[HSE] an O vacancy near the interface of HfSiO4 on Si(001), 0.7 Å into the amorphous HfSiO4 from interface 2, the lower (001) face of Si against HfSiO4, at a site bonded to 2 Hf + 1 Si (remark: one site in one model): M_tot (spin) for charge state 0 = 0.00 Bohr magnetons, shortest Si–Hf separation across the vacancy, charge state 0 = 3.06 Å
[rev-vdW-DF2 on r²SCAN+rVV10 geometries] one N atom on free-standing monolayer 1H-WS2 with two S vacancies, one in each face and as close as they can be, where it lands: total spin magnetic moment = 1 Bohr magnetons
[HSE] V_O with added H near the a-HfO2/a-SiO2 interface, 1.5 Å from interface 1 on the amorphous SiO2 side (remark: one site in one model; the passivant doesn't stay bonded at the defect; its depth differs with its charge): M_tot (spin) for charge state +3 = 0.00 Bohr magnetons, H–O bond length, the shortest bond of the H atom, in charge state +3 = 0.965 Å, atomic charge of H in the intrinsic atomic orbital basis, charge state +3 = 0.42 e
[HSE] interstitial oxygen near the interface between amorphous Al2O3 and the underlying amorphous In3GaZn2O8, on the amorphous Al2O3 side of interface 1 at 0.3 Å, 3 Al neighbours in the 0 state and 3 Al + 1 In in the -2 state (remark: one site in one model; the defect moves or rebonds away from this site): M_tot (spin) for charge state 0 = 0.00 Bohr magnetons, O–Al bond length, the shortest bond of the O atom, in charge state 0 = 1.782 Å, atomic charge of O in the intrinsic atomic orbital basis, charge state 0 = -0.90 e